{"formula": "reaction Rh(CH2CHCHCH2)(Cp)* → Rh(Cp)* + CH2CHCHCH2* on Rh(111)", "xc": "r²SCAN+rVV10//rev-vdW-DF2", "remark": "the same calculation in rev-vdW-DF2 missed its lab check; an adsorbate's ring lies on the surface, and has nearly left its metal; DFT didn't follow the whole path; the slab's lower magnetic state isn't used", "activation energy from the adsorbed reactant [eV]": 0.70}
{"formula": "amorphous InGaZnO4 of low density (5.53 g/cm³)", "case": "Zn atom (neighbours O at 1.87, 1.94, 2.09 and 2.10 Å; nearest metal Zn at 2.85 Å; 2.52 Å from the defect) at interstitial H (charge +1; as a hydroxyl; nearest metals Ga at 2.3 Å, Zn at 2.4 Å, Zn at 2.5 Å, Zn at 2.5 Å and Ga at 2.9 Å)", "xc": "HSE06 ΔSCF on r²SCAN geometries", "remark": "not checked against measurements; a learned potential made the glass; without the cell's charged background, about 0.2 eV higher per unit of positive charge", "Zn 2p BE shift vs. mean Zn BE of the defect-free film [eV]": 0.44}
{"formula": "hafnon (HfSiO₄)", "case": "Ge substitutional on Hf (Ge_Hf), charge +1, spin 1/2, about C1 symmetry, nucleus: O with 1 Si at 1.57 Å and 1 Hf at 2.08 Å, 2.56 Å from the atom with the most spin", "xc": "r²SCAN on HSE06 geometries", "remark": "the sign means little, as η is near 1", "¹⁷O quadrupolar coupling constant C_Q [MHz]": -2.70}
{"formula": "MoCl₄–Cl bond-breaking step MoCl₅* → MoCl₄* + Cl* on Si-terminated t-MoSi₂(112) with 6.5 CH₃ nm⁻² preadsorbed", "case": "lateral cell area: 1.24 nm²", "xc": "optB88-vdW//rev-vdW-DF2", "remark": "the same calculation in rev-vdW-DF2 missed its lab check on clean surfaces' barriers; the surface itself rearranges; includes a transfer of charge that depends on the cell, and is probably overstated; it may split as it lands; the layer has a lower arrangement that the search missed; may include a further rebuilding of the surface", "activation energy from the adsorbed reactant [eV]": 0.50}
{"formula": "ZrB2", "sg": "P6/mmm", "case": "F migration by the interstitial mechanism, in the fastest direction, within the (001) plane, under 1 bar of F2, as if the solution stayed dilute and no compound formed", "xc": "RPBE + harmonic transition-state theory on rescaled r²SCAN geometries and vibrations", "remark": "not checked against measurements", "log10 permeability in atoms/(m·s) at 100 °C": -42.4, "log10 permeability in atoms/(m·s) at 400 °C": -15.7, "log10 permeability in atoms/(m·s) at 800 °C": -3.2}
{"formula": "IrSi", "sg": "Pnma", "case": "Ag migration by the vacancy mechanism, on Si's site, paired with a vacancy of Si, axes b < a < c", "xc": "PBEsol on r²SCAN geometries", "remark": "not checked against measurements", "vacancy–solute binding energy, positive for attraction [eV]": 0.39}
{"formula": "wurtzite AlN", "sg": "P63mc", "case": "Ca on Al's site next to Mg on Al's site, in its lowest form at each charge", "xc": "r2SCAN", "remark": "the spin is unsure; not checked against measurements", "lowest principal value of the force dipole tensor at defect charge q = +1, Fermi level at the top of the valence band (positive when it dilates the crystal) [eV]": 20.4, "middle principal elastic dipole moment at charge +1, Fermi level at VBM (sign convention: positive expands the crystal) [eV]": 22.6, "largest eigenvalue of the defect force-dipole tensor at charge +1, with the Fermi level at the valence band edge (positive when the defect expands the lattice) [eV]": 23.5}
{"formula": "α-cristobalite SiO₂(101) with 4.9 Q³ silanols/nm²", "case": "surface O atom (bonded to Si, and to Cu of the adsorbate; 0.2 Å below the adsorbate-free surface's top heavy atom) beside the adsorbed product of the step O-H* + Cu(hfac)2 → O-Cu(hfac)* + Hhfac, coverage 0.61 × 10¹⁴ cm⁻²", "xc": "r²SCAN+rVV10", "remark": "the product may have lower forms", "O–Si bond length [angstrom]": 1.60, "surface–adsorbate O–Cu bond length [angstrom]": 1.78}
{"formula": "Pd in place of one Si atom in the top plane of the Si-terminated CoSi2(111) surface", "xc": "RPBE on rescaled rev-vdW-DF2 geometries", "remark": "the same calculation in rev-vdW-DF2 missed its lab check on pure metals; the thin clean slab is slightly more stable with its upper planes slid", "reaction energy ΔE for host + Pd(s) → Pd-substituted host + Si(s) [eV]": 0.81, "segregation energy relative to the equivalent site 6.1 Å below the surface (negative if this site is favored) [eV]": 0.04}
{"formula": "reaction Hf(MeCp)* + H* → Hf* + MeCpH* on Si-terminated HfSi(210) (axes b < c < a)", "case": "MeCpH: 1-methylcyclopentadiene", "xc": "harmonic transition-state theory on rev-vdW-DF2", "remark": "this method missed its lab check on barriers; only an estimate, as no saddle converged", "log₁₀(k_1/s⁻¹), forward step, per site with θ = 1 for each adsorbed reactant, T = 200 °C": -17.3, "log₁₀(k_1/s⁻¹), forward step, per site with θ = 1 for each adsorbed reactant, T = 300 °C": -11.9, "log₁₀(k_1/s⁻¹), forward step, per site with θ = 1 for each adsorbed reactant, T = 400 °C": -8.1, "300 °C reverse rate constant per site at unit coverages, log10(k/s⁻¹)": 8.2}
{"formula": "polar Pca2₁ HfO₂ with cation-site fractions of 3.12% La and 3.12% V", "case": "no applied stress, one quasirandom Hf₃₀LaVO₆₄ supercell, single-domain homogeneous reversal by way of the T phase (P4_2/nmc)", "xc": "PBEsol", "remark": "not checked against measurements; the tetragonal structure is distorted", "barrier height for polarization switching [meV per formula unit]": 47.9, "total energy change on polarization reversal with the dopant configuration frozen [meV per formula unit]": -8.9, "P_s = ΔP/2 along the c axis [μC/cm2]": 49.3}
{"formula": "Ru", "sg": "P6₃/mmc", "case": "unsupported 2.99-nm-thick nanosheet with (0001) faces, made, 14 atomic layers thick, top surface covered by an ordered fluorine overlayer at 7.9 atoms nm⁻²", "xc": "RPBE on rescaled r²SCAN geometries", "remark": "this method missed its lab check on elements' work functions", "average work function of the top and bottom surfaces [eV]": 5.50}